Computed values

Calculations on In2ScAg2Pd [I4/mmm] with MACE-MPA-0 (machine-learned potential) (remark: doubtful: it relaxed to a cell whose proportions differ from the given one's by over 8%) yield a shear sound speed (polycrystalline) of 1.491 km s⁻¹ and a Debye temperature ΘD from the average sound velocity of 185.3 K.

With HSE06, we obtain for a neutral Cu-on-Rh antisite in RhPdCuAl [F-43m] (32-atom cell) an electronic density of states near the Fermi level (within about 0.4 eV) of 0.169 states/eV per atom.

With HSE06, we obtain for Hf5CN4 (100) [C2/m] (18.5 Å thick) an E_vac − EF of 3.9 eV.

With PBEsol+SOC, we obtain for MnCo3 (100) [I4/mmm] (3.5 Å thick) a net spin moment of 2.3 Bohr magnetons per atom.

With r2SCAN+SOC, we obtain for YRuGa [P-6m2] an electronic density of states near the Fermi level (within about 0.4 eV) of 0.608 states/eV per atom.

Calculations on W8Ru (110) [I4/mmm] (13.3 Å thick) with PBEsol yield an electronic density of states near the Fermi level (within about 0.2 eV) of 0.918 states/eV per atom.

Calculations on neutral Zn on the Ag site (14-fold site) in ScAg8Zn4 [C2/m] (vs. pure elements, 26 atoms/cell) with BLYP (remark: doubtful: it includes the strain energy of another functional's geometry) yield an energy of formation of -0.1 eV.

With r2SCAN-L, we obtain for ScZr3Cu4 [P4/mmm] an electronic density of states near the Fermi level (within about 0.2 eV) of 1.187 states/eV per atom.

Calculations on Ag6ZrSnSe8 [Amm2] with r2SCAN yield a mean atomic volume of 27 Å³ per atom.

With EAM (force field), we obtain for Au9Cu2Ag [Cmmm] a mean atomic volume of 16 Å³ per atom.

Calculations on Hf at the Ta position (site 2 of 2) in Ta4TiC5 [R-3m] (on 1 of 16 sublattice sites) with PET-OMAD-S (machine-learned potential) yield a substitution energy of -0.9 eV.

Calculations on P at the C position in Y2CS [R-3m] (on 1 of 7 sublattice sites) with r2SCAN+D3(BJ) yield a substitution energy of -2.3 eV.

Calculations on ordered Al0.5In1.5Se5 [P1] with HSE06+D3 yield a mean atomic volume of 28 Å³ per atom.

Calculations on a sheet of O3-CoO2 (1-layer) with rVV10 yield a net spin moment of 0.3 Bohr magnetons per atom.

Calculations on MgAl2O4 spinel [Fd-3m] with GW (G0W0 from r2SCAN) yield a calculated VBM–CBM gap of 8.5 eV.

Calculations on a neutral Cl vacancy defect (5-fold site) in Cs2InCl5 [I4mm] (calculated in a cell of 32 atoms) with r2SCAN yield a mean radial shift ⟨Δr⟩ of the defect's first neighbours (negative if inward) of -0.110 angstrom and a largest displacement magnitude among host-lattice atoms of 0.526 angstrom.